First-principles data

compound & symmetry & method & shear modulus [GPa] & Young's modulus [GPa] \\
\hline
YScZn intermetallic & P4/nmm & r2SCAN+rVV10 & 39 & 97 \\
MgIn₂SnO₆ (magnesium indium tin oxide) & R3 & r2SCAN meta-GGA & 77 & 199 \\
GaAl₃ intermetallic & Pm3̄m & r2SCAN+rVV10 & 24 & 66 \\
Sc₃Ir₃Ge₂B & P6̄2m & r2SCAN meta-GGA & 105 & 263 \\
Nb₅Sb₄ (niobium antimonide) & I4/m & r2SCAN+rVV10 & 55 & 141 \\
Nb₃W₂Mo₄ intermetallic & P3̄m1 & r2SCAN meta-GGA & 107 & 280 \\
BaLa₂O₄ (barium lanthanum oxide) & Fd3̄m & r2SCAN meta-GGA & 28 & 76 \\
SnPN₃ & P2₁ & r2SCAN meta-GGA & 63 & 150 \\